crystal & system & theory & remark & result \\
\hline
hydroxylated α-cristobalite SiO$_{2}$(101) (single silanols, 4.9 OH/nm²) & band of the umbrella of CH3 bonded to N (2 modes per cell) at the reacting site after the step O-H* + Mo(NtBu)2(NMe2)2 → O-Mo(NtBu)2(NMe2)* + HNMe2, cell covering 1.6 square nanometres & rev-vdW-DF2 & not checked against measurements; the product may have lower forms & out-of-plane IR intensity per cell 0.6 km/mol \\
amorphous InGaZnO$_{4}$ quenched at 270 K/ps & O atom (bonded to 2 Ga and 1 Zn at 1.81 to 2.02 Å), pristine structure from quench run 3 & HSE06 on r2SCAN geometries & such values missed their lab check; a learned potential made the glass & ¹⁷O quadrupole coupling C_Q (eQV_zz/h) 5.50 MHz \\